PBEsol on HSE06 geometries gives the (F_i + Nb_Zr) complex in monoclinic zirconium dioxide (charge -1, spin 1/2, about C1 symmetry, nucleus: Nb with 7 O at 1.97 to 2.39 Å, part of the defect and with the most spin) (remark: transition-metal guests' couplings missed their lab check; much of the isotropic part may be the PAW potential's error; the PAW potential put a test molecule's isotropic part far off; the orbital term is left out, and may be large) a ⁹³Nb isotropic hyperfine coupling constant of -83.7 MHz.

PBEsol on HSE06 geometries predicts that a Cu_Ge center in diamond-cubic germanium (defect charge -1, spin quantum number S = 1, quasi-C3v symmetry, lattice fixed at experiment) (remark: the ground state is unsure; probably depends on the cell's size; sensitive to the k-mesh) has a total copper spin population of 0.21 electrons and a total germanium spin population of 1.78 electrons.

harmonic transition-state theory on r2SCAN+rVV10//rev-vdW-DF2 gives Rh(COD)(Cp)(ads) → Rh(cyclo[CCH2CH2CHCHCH2CH2CH])(Cp)(ads) + H(ads) on Rh(211) (cod: 1,5-cyclooctadiene) (remark: the same calculation in rev-vdW-DF2 missed its lab check on barriers; an adsorbate's ring lies on the surface, and has nearly left its metal; the slab's lower magnetic state isn't used) a log10 of the rate constant of the forward reaction in s⁻¹ at 200 °C of 10.5, a log10 of the rate constant of the forward reaction in s⁻¹ at 300 °C of 11.0, a log10 of the rate constant of the forward reaction in s⁻¹ at 400 °C of 11.3 and a base-10 logarithm of the per-site reverse rate constant in s⁻¹ at 300 °C and unit coverages of -5.2.

r2SCAN+rVV10 predicts that a shorted capacitor of wurtzite Al0.67Sc0.33N (0001) between Pt(111) electrodes (8 cation planes thick, ordered alloy with zigzag chains of the rarer cation, fcc Pt strained to fit the film, single domain, with 1/3 F added for each outermost cation at its top interface, polarized away from the top interface) (remark: not checked against measurements; an interface reacted) has a ΔΦ_Bn (top interface, vs. stoichiometric interface) of 0.20 eV.